crystal  space group  system  method  density of states N(E) averaged over approximately E<sub>F</sub> ± 0.4 eV [states/eV per atom]
Mo<sub>2</sub>Ti<sub>2</sub>S<sub>5</sub>Te<sub>3</sub>  P3m1  neutral tellurium-site vacancy (V<sub>Te</sub>) (site 3 of 3), 36-atom simulation cell  rVV10  0.646
Bi<sub>3</sub>Ag<sub>4</sub>Ba<sub>2</sub>Sb  C222  germanium at the bismuth position (Ge<sub>Bi</sub>) (5-fold site), site fraction 1/9  HSE  0.313
Pd5Se2  P-1  P substituting for Se, 1 in 8  r²SCAN  0.552
AlB2-type yttrium diboride  P6/mmm  strontium at the yttrium position (Sr<sub>Y</sub>), site fraction 1/8  r²SCAN  0.316
Y2Sc2CdIn11  Cm  close pair  GGA-PBEsol  0.420
AlCoHf  P31m  -  GGA-PBEsol  0.695
Nb<sub>4</sub>TaSi<sub>3</sub>  C2/c  -  GGA-PBEsol  0.549
CuAu  Pmma  gallium at the gold position (Ga<sub>Au</sub>), site fraction 1/16  r²SCAN  0.283
Pt<sub>5</sub>Mo  P-62m  -  GGA-PBEsol  1.028
AlAuTa<sub>2</sub>  Immm  lithium at the gold position (Li<sub>Au</sub>), site fraction 1/9  r2SCAN+D3(BJ)-ATM  0.549
Nb2RhAl3  P63/mmc  neutral Nb-on-Al antisite, 36-atom cell  HSE  0.446
Zr<sub>5</sub>Te<sub>4</sub>  I4/m  phosphorus at the tellurium position (P<sub>Te</sub>), site fraction 1/12  r²SCAN  0.668